First-principles data

1. monoclinic HfO$_{2}$, $\mathrm{Sn_{Hf}}$–$\mathrm{C_{O}}$, lowest-energy structure taken separately for each charge: HSE06 (remark: not checked against measurements) change in formation energy at a hydrostatic volume change of -1.5% (charge +4, Fermi level at the valence band top) 229 meV, change in formation energy at a hydrostatic volume change of +1.5% (charge +4, Fermi level at the valence band top) -300 meV, change in formation energy at -2% biaxial strain in the (001) plane (charge +4, Fermi level at the valence band top) -96 meV, change in formation energy at +2% biaxial strain in the (001) plane (charge +4, Fermi level at the valence band top) -384 meV, change in formation energy at -1% strain under uniaxial stress along [100] (charge +4, Fermi level at the valence band top) -87 meV, change in formation energy at +1% strain under uniaxial stress along [100] (charge +4, Fermi level at the valence band top) 66 meV
2. monoclinic ZrO$_{2}$ in P2$_{1}$/c, $\mathrm{N_{O}}$–$\mathrm{La_{Zr}}$, lowest-energy structure taken separately for each charge: HSE06 (remark: the supercell may bias an open shell's anisotropy; not checked against measurements) change in formation energy at a hydrostatic volume change of -1.5% (charge +1, Fermi level at the valence band top) 300 meV, change in formation energy at a hydrostatic volume change of +1.5% (charge +1, Fermi level at the valence band top) -308 meV, change in formation energy at -2% biaxial strain in the (001) plane (charge +1, Fermi level at the valence band top) 474 meV, change in formation energy at +2% biaxial strain in the (001) plane (charge +1, Fermi level at the valence band top) -621 meV, change in formation energy at -1% strain under uniaxial stress along [100] (charge +1, Fermi level at the valence band top) 122 meV, change in formation energy at +1% strain under uniaxial stress along [100] (charge +1, Fermi level at the valence band top) -129 meV
3. alpha-quartz SiO$_{2}$ in P3$_{2}$21, $\mathrm{Cu_{i}}$–$\mathrm{Mg_{Si}}$, lowest-energy structure taken separately for each charge: HSE06 (remark: not checked against measurements) change in formation energy at a hydrostatic volume change of -1.5% (charge -1, Fermi level at the valence band top) 93 meV, change in formation energy at a hydrostatic volume change of +1.5% (charge -1, Fermi level at the valence band top) -90 meV, change in formation energy at -2% biaxial strain in the (001) plane (charge -1, Fermi level at the valence band top) 287 meV, change in formation energy at +2% biaxial strain in the (001) plane (charge -1, Fermi level at the valence band top) -282 meV, change in formation energy at -1% strain under uniaxial stress along [100] in the most favourable orientation (charge -1, Fermi level at the valence band top) 17 meV, change in formation energy at +1% strain under uniaxial stress along [100] in the most favourable orientation (charge -1, Fermi level at the valence band top) -112 meV
4. A-type La$_{2}$O$_{3}$, $\mathrm{Y_{La}}$–$\mathrm{Y_{La}}$, lowest-energy structure taken separately for each charge: HSE06 (remark: not checked against measurements) change in formation energy at a hydrostatic volume change of -1.5% (charge 0) -156 meV, change in formation energy at a hydrostatic volume change of +1.5% (charge 0) 146 meV, change in formation energy at -2% biaxial strain in the (001) plane (charge 0) -321 meV, change in formation energy at +2% biaxial strain in the (001) plane (charge 0) 246 meV, change in formation energy at -1% strain under uniaxial stress along [100] in the most favourable orientation (charge 0) -35 meV, change in formation energy at +1% strain under uniaxial stress along [100] in the most favourable orientation (charge 0) 17 meV
5. cubic C in Fd$\bar{3}$m, $\mathrm{Ge_{C}}$–$\mathrm{Al_{C}}$, lowest-energy structure taken separately for each charge: HSE06 (remark: the pair may not be bound) change in formation energy at a hydrostatic volume change of -1.5% (charge 0) 851 meV, change in formation energy at a hydrostatic volume change of +1.5% (charge 0) -836 meV, change in formation energy at -2% biaxial strain in the (001) plane in the most favourable orientation (charge 0) 1981 meV, change in formation energy at +2% biaxial strain in the (001) plane in the most favourable orientation (charge 0) -1979 meV, change in formation energy at -1% strain under uniaxial stress along [110] in the most favourable orientation (charge 0) 370 meV, change in formation energy at +1% strain under uniaxial stress along [110] in the most favourable orientation (charge 0) -603 meV
6. zincblende GaSb, $\mathrm{V_{Sb}}$–$\mathrm{Si_{Sb}}$, lowest-energy structure taken separately for each charge: HSE06 (remark: a charge isn't stable at this strain; not checked against measurements) change in formation energy at a hydrostatic volume change of -1.5% (charge +2, Fermi level at the valence band top) 72 meV, change in formation energy at -2% biaxial strain in the (001) plane in the most favourable orientation (charge +2, Fermi level at the valence band top) 228 meV, change in formation energy at -1% strain under uniaxial stress along [110] in the most favourable orientation (charge +2, Fermi level at the valence band top) 142 meV
7. ZrSiO4 in I41/amd, Al on Si's site next to P on Si's site, in its lowest form at each charge: HSE06 (remark: not checked against measurements) change in formation energy at a hydrostatic volume change of -1.5% (charge 0) 60 meV, change in formation energy at a hydrostatic volume change of +1.5% (charge 0) -62 meV, change in formation energy at -2% biaxial strain in the (001) plane (charge 0) 55 meV, change in formation energy at +2% biaxial strain in the (001) plane (charge 0) -60 meV, change in formation energy at -1% strain under uniaxial stress along [100] in the most favourable orientation (charge 0) 13 meV, change in formation energy at +1% strain under uniaxial stress along [100] in the most favourable orientation (charge 0) -15 meV
8. CuAu-type InGaAs$_{2}$, $\mathrm{V_{Ga}}$–$\mathrm{S_{As}}$, ordered alloy, ground-state structure in each charge state: HSE06 (remark: not checked against measurements) change in formation energy at a hydrostatic volume change of -1.5% (charge -2, Fermi level at the valence band top) -105 meV, change in formation energy at a hydrostatic volume change of +1.5% (charge -2, Fermi level at the valence band top) 86 meV, change in formation energy at -2% biaxial strain in the (001) plane (charge -2, Fermi level at the valence band top) -256 meV, change in formation energy at +2% biaxial strain in the (001) plane (charge -2, Fermi level at the valence band top) 71 meV, change in formation energy at -1% strain under uniaxial stress along [100] of the tetragonal cell in the most favourable orientation (charge -2, Fermi level at the valence band top) -146 meV, change in formation energy at +1% strain under uniaxial stress along [100] of the tetragonal cell in the most favourable orientation (charge -2, Fermi level at the valence band top) -43 meV
9. zincblende InP in F$\bar{4}$3m, $\mathrm{Ni_{In}}$, lowest-energy structure taken separately for each charge: HSE06 change in formation energy at a hydrostatic volume change of -1.5% (charge 0) -124 meV, change in formation energy at a hydrostatic volume change of +1.5% (charge 0) 117 meV, change in formation energy at -2% biaxial strain in the (001) plane in the most favourable orientation (charge 0) -162 meV, change in formation energy at +2% biaxial strain in the (001) plane in the most favourable orientation (charge 0) 139 meV, change in formation energy at -1% strain under uniaxial stress along [110] in the most favourable orientation (charge 0) -39 meV, change in formation energy at +1% strain under uniaxial stress along [110] in the most favourable orientation (charge 0) 35 meV
10. sphalerite-type CdTe, $\mathrm{Co_{Cd}}$, lowest-energy structure taken separately for each charge: HSE06 (remark: not checked against measurements) change in formation energy at a hydrostatic volume change of -1.5% (charge 0) -60 meV, change in formation energy at a hydrostatic volume change of +1.5% (charge 0) 57 meV, change in formation energy at -2% biaxial strain in the (001) plane (charge 0) -55 meV, change in formation energy at +2% biaxial strain in the (001) plane (charge 0) 55 meV, change in formation energy at -1% strain under uniaxial stress along [110] (charge 0) -14 meV, change in formation energy at +1% strain under uniaxial stress along [110] (charge 0) 14 meV
11. HfZrO4 in Pc, C on O's site next to La on Zr's site, an ordered alloy, in its lowest form at each charge: HSE06 (remark: not checked against measurements) change in formation energy at a hydrostatic volume change of -1.5% (charge +1, Fermi level at the valence band top) 338 meV, change in formation energy at a hydrostatic volume change of +1.5% (charge +1, Fermi level at the valence band top) -344 meV, change in formation energy at -2% biaxial strain in the (001) plane (charge +1, Fermi level at the valence band top) 796 meV, change in formation energy at +2% biaxial strain in the (001) plane (charge +1, Fermi level at the valence band top) -806 meV, change in formation energy at -1% strain under uniaxial stress along [100] (charge +1, Fermi level at the valence band top) 255 meV, change in formation energy at +1% strain under uniaxial stress along [100] (charge +1, Fermi level at the valence band top) -256 meV
12. diamond cubic Si in Fd$\bar{3}$m, $\mathrm{Se_{Si}}$–$\mathrm{As_{Si}}$, lowest-energy structure taken separately for each charge: HSE06 change in formation energy at a hydrostatic volume change of -1.5% (charge +1, Fermi level at the valence band top) 77 meV, change in formation energy at a hydrostatic volume change of +1.5% (charge +1, Fermi level at the valence band top) -79 meV, change in formation energy at -2% biaxial strain in the (001) plane in the most favourable orientation (charge +1, Fermi level at the valence band top) 197 meV, change in formation energy at +2% biaxial strain in the (001) plane in the most favourable orientation (charge +1, Fermi level at the valence band top) 10 meV, change in formation energy at -1% strain under uniaxial stress along [110] in the most favourable orientation (charge +1, Fermi level at the valence band top) 56 meV, change in formation energy at +1% strain under uniaxial stress along [110] in the most favourable orientation (charge +1, Fermi level at the valence band top) -42 meV